Computed values

Formula & Symmetry & System & Method & Remark & E$_{vac}$ − E$_{CBM}$ [eV] & expt. \\
\hline
(0 1 0)-oriented Al$_5$P$_2$As$_2$Sb surface & Imm2 & film thickness 6.0 Å & r²SCAN & - & 5.02 & - \\
(0 1 0)-oriented SiO$_2$ surface & Cc & film thickness 8.7 Å & PBE+D3 & - & 4.88 & SiO2 (phase not stated): electron affinity = 0.9 eV \\
(1 0 0)-oriented wurtzite-derived beta-CuGaO$_2$ surface & - & film thickness 13.3 Å & PBEsol & - & 4.82 & - \\
InGaS$_2$ & R3m & 2D form, thickness of 2 layers & r²SCAN+rVV10 & doubtful & 4.12 & - \\
In2TeS & Pmn21 & (100) surface, 6.3 Å film & HSE06 & doubtful: the step to a band edge, which was taken from another method's bands, may not hold here & 4.69 & - \\
(0 0 1)-oriented ZnWO$_4$ surface & P2/c & film thickness 10.0 Å & PBE & - & 4.41 & - \\
(1 1 0)-oriented Sr$_2$HfSiO$_6$ surface & Fm$\bar{3}$m & film thickness 10.9 Å & r²SCAN+D3(BJ) & - & 3.55 & - \\
(11$\bar{2}$0)-oriented Ga$_3$P$_2$As surface & P3m1 & film thickness 3.9 Å & WC & - & 3.77 & - \\
CsI & - & (110)-oriented slab, approximately 10 Å thick, with Tl on the outermost Cs sites & LDA & - & 4.02 & - \\
MoAsF & R3m & sheet, 3 layers & HSE03 & doubtful & 5.33 & - \\
WMoO$_4$ & Cm & 2D form, thickness 1 layer & PBE & - & 5.40 & - \\
(0 0 1)-oriented Cu$_2$GaAlO$_4$ surface & Pnnm & film thickness 4.4 Å & PBEsol & - & 3.82 & - \\
GaAlNP & P3m1 & (11-20) surface, 8.9 Å film & HSE06 & - & 4.21 & - \\
(1 1 0)-oriented TiSnS$_4$ surface & Imma & film thickness 12.5 Å & HSE06 & - & 5.33 & - \\
HfTiS$_6$ & Pm & 2D form, thickness 1 layer & LDA & doubtful & 5.55 & - \\
(1 1 0)-oriented BPC$_2$ surface & P222$_1$ & film thickness 14.3 Å & RPBE & - & 4.52 & - \\